Within DFT-r2SCAN, the (010) surface plane of CoNiGeSi (Pmn2_1, No. 31) (10.5 Å thick film) is found to have an average DOS within approximately ±0.2 eV of the Fermi level of 0.655 states/eV per atom. A substitutional zirconium impurity at the titanium site (Zr_Ti) (site 3 of 3) in HfTi3C2N2 (Pm, No. 6) (1 out of 12) was studied in DFT-r2SCAN, where its substitution energy equals 0.39 eV. Within HSE06@PBE, the (110) surface plane of BC2N (P222_1, No. 17) (5.1 Å thick film) is found to have a conduction band minimum below the vacuum level of 3.83 eV. Within DFT-PBEsol, a substitutional silicon impurity at the nitrogen site (Si_N) (site 2 of 4) in TlIn3N4 (thallium indium nitride) (P3m1, No. 156) (25% Si-doped) is found to have a cell length a of 3.575 Å, a lattice constant c of 12.99 Å, a mean distance between the dopant and its 4 nearest neighbours of 2.671 Å and a relative variation of the volume per atom of 12.68 %.